Computed values

GGA-PBEsol run on Ba3ZrTi2O9 (space group P-3m1), +1.5% [0001]/[1-100] shear strain finished: E(ε) − E(0) = 1.008 meV per atom, shearing stress = 1.636 GPa
r2SCAN meta-GGA run on TaMoN2 (space group P63/mmc), +0.75% biaxial strain in the (10-10) plane finished: volume per atom = 11 A^3/atom
GGA-PBEsol run on HfZrC2O8 (space group I-4m2), external pressure of 3 GPa finished: volume per atom = 9 A^3/atom
HSE06 hybrid DFT run on aluminum orthotantalate (AlTaO4) (space group Cmmm) finished: computed smallest valence-to-conduction band gap at the same k-point = 3.427 eV
GGA-PBE run on ZrFe4Si2 (space group P42/mnm) finished: net magnetization = 0.5 Bohr magnetons per atom
GGA-PBE run on zinc-blende magnesium telluride finished: bulk modulus B = 33 GPa
GGA-PBE run on Y6ScInN8 (space group C2/m), +1.8% shear strain between [001] and [010] finished: computed smallest valence-to-conduction band gap at the same k-point = 0.732 eV
GGA-PBEsol run on Pd4GeSi3 (space group Pm), ε_biax = +3.6% in the (001) plane finished: lattice parameter a = 5.846 Å, unit cell dimension b = 3.561 Å, unit-cell edge length c = 5.919 Å, density = 7.849 g/cc, average nearest-neighbor distance = 2.463 Å, shortest Ge–neighbor distance in the first coordination shell = 2.523 Å
r2SCAN meta-GGA run on α-trimagnesium diantimonide, ε_biax = -1.5% in the (0001) plane finished: minimum optical phonon frequency ω_min at the Γ point (imaginary modes negative) = 80.40 cm^-1
MACE-MPA-0 (machine-learned potential) run on SrMnPb2 (space group I4/mmm) (remark: not the ground state) finished: Hill shear modulus = 11.82 GPa, Hill Young's modulus E_H = 30.49 GPa, C11 = 47.43 GPa, C12 = 23.07 GPa, C13 = 17.79 GPa, C33 = 23.55 GPa
GGA-PBEsol run on BaFCl (space group P4/nmm), ε_biax = -0.5% in the (100) plane finished: harmonic mean of the directional hole effective masses = 1.383 mₑ, E(ε) − E(0) = 0.422 meV per atom, average of the two in-plane principal stresses (tension taken as positive) = -0.428 GPa
GGA-PBE run on hexagonal niobium diboride finished: volume per atom = 9 A^3/atom
DFT-LDA run on Pt3SSe5, nanosheet finished: lattice parameter a = 3.638 Å, unit cell dimension b = 18.91 Å, average nearest-neighbor distance = 2.440 Å, out-of-plane distance between the outermost atoms = 2.694 Å
RPBE+D3 run on K4Cl3Br (space group R-3m), ε_biax = +2% in the (0001) plane finished: electron effective mass m* = 0.44 mₑ
GFN1-xTB (tight binding) run on SnSi3 (space group R3m), +1.5% strain applied along the [11-20] axis finished: volume per atom = 24 A^3/atom
PW91 run on CdHgSeTe (space group P3m1) finished: computed band gap E_g = 0.0 eV
optB88-vdW run on RuMn3S8 (space group R-3) finished: net magnetization = 0.3 Bohr magnetons per atom
GGA-PBE run on PtNi3 (space group C2/m), +1% strain applied along the [001] axis finished: computed band gap E_g = 0.0 eV
GGA-PBE run on Hf2Ni2Al (space group P4/mbm), ε_biax = -0.8% in the (001) plane finished: volume per atom = 16 A^3/atom
GGA-PBE run on cubic SrNbO3, under biaxial strain of +2.4% in the (001) plane, other dimensions fixed (remark: doubtful: the k-mesh, or the interpolation on it, may be too coarse) finished: N(E_F) = 0.271 states/eV per atom
PBE+D3(BJ) run on Janus SnSSe (remark: without LO-TO splitting) finished: highest phonon wavenumber at q = 0 (without LO–TO splitting) = 307 cm^-1
PBE+D4 run on InGaS2 (space group R3m) finished: electron effective mass m* = 0.16 mₑ
GGA-PBE run on Sr3Mg3N4 (space group P2/m) finished: volume per atom = 19 A^3/atom
GGA-PBE run on TiSnS4 (space group Imma), +0.5% uniaxial strain along [001] finished: E(ε) − E(0) = 0.052 meV per atom, uniaxial tensile stress (negative in compression) = 0.214 GPa
GGA-PBEsol run on Pt4AlTlP3I3 (space group P3m1), -4.5% uniaxial strain along [0001], other dimensions held finished: electronic DOS in a window of about ±0.4 eV centered on the Fermi energy = 0.411 states/eV per atom, E(ε) − E(0) = 9.123 meV per atom, uniaxial tensile stress (negative in compression) = -3.375 GPa
rev-vdW-DF2 run on AgMgAuSn (space group F-43m) finished: electronic DOS in a window of about ±0.2 eV centered on the Fermi energy = 0.326 states/eV per atom, Fermi-surface average of v_F = 8.906 10⁵ m/s
DFT-LDA run on praseodymium oxide chloride (PrOCl) (space group P4/nmm), ε_biax = +3% in the (001) plane finished: lattice parameter a = 4.034 Å, unit-cell edge length c = 6.470 Å, density = 6.067 g/cc, average nearest-neighbor distance = 2.525 Å, shortest O–neighbor distance in the first coordination shell = 2.311 Å, maximum first-shell O–neighbour separation r_max = 2.311 Å [experiment: unstrained PrOCl (PbFCl type, P4/nmm): a = 4.04, c = 6.79 Å]
PET-OMAD-S+D3(BJ) (machine-learned potential) run on PbSnO2 (space group P4/nmm), -0.8% biaxial strain in the (001) plane finished: E(ε) − E(0) = 1.106 meV per atom, average of the two in-plane principal stresses (tension taken as positive) = -1.287 GPa
r2SCAN meta-GGA run on Co2NiPO7 (space group Cm) finished: net magnetization = 0.0 Bohr magnetons per atom
GGA-PBE run on PtAgCuIn (space group Pmmm) finished: volume per atom = 17 A^3/atom
GGA-PBEsol run on TaRuRhCo (space group Pmmm) finished: E_form = -0.3 eV atom⁻¹
HSE06 hybrid DFT run on TaNb3N4 (space group Pmm2), external pressure of 1.5 GPa finished: computed smallest valence-to-conduction band gap at the same k-point = 1.242 eV